Computed values

Within MACE-MPA-0 (machine-learned potential), Sr2ZnAsSb (P21/m, monoclinic) is found to have a Debye temperature from elastic constants of 194.3 K.
MnRhCoSi (F-43m) was studied in PBEsol, where its Debye temperature from elastic constants equals 478.8 K.
Within PBEsol, BeHgMg2S4 (R3m, rhombohedral) is found to have a Debye temperature from elastic constants of 264.2 K.
Within PBEsol, V5Pb (Cmmm, orthorhombic) is found to have a Debye temperature from elastic constants of 391.1 K.
Within r2SCAN, MgGa2Ge (P4/mmm, tetragonal) (remark: doubtful: it relaxed to a cell whose proportions differ from the given one's by over 8%) is found to have a Debye temperature from elastic constants of 194.0 K.
Within r2SCAN, MgSe2 (Pnnm, orthorhombic) is found to have a Debye temperature from elastic constants of 295.3 K.
Within PBEsol, MgScSe2 (R-3m, rhombohedral) is found to have a Debye temperature from elastic constants of 372.6 K.
Within PBEsol, magnesium metaborate (MgB2O4) (Cccm, orthorhombic) is found to have a Debye temperature from elastic constants of 731.4 K.
ZrNbCB (P4/mmm, tetragonal) was studied in PBEsol, where its Debye temperature from elastic constants equals 674.6 K.
Within MACE-MPA-0 (machine-learned potential), Sc2SnGeO7 (Cm, monoclinic) is found to have a Debye temperature from elastic constants of 440.8 K.
Within r2SCAN, Zr2C (R-3m) is found to have a Debye temperature from elastic constants of 415.0 K.
Within PBEsol, MgZnPbSnS4 (P2/m, monoclinic) is found to have a Debye temperature from elastic constants of 284.6 K.